ScAl2N3 (space group P3m1), neutral Sc-on-Al antisite (site 3 of 4), 48-atom cell, from the pure elements | DFT (PBEsol) | defect formation enthalpy ΔHf: -0.4 eV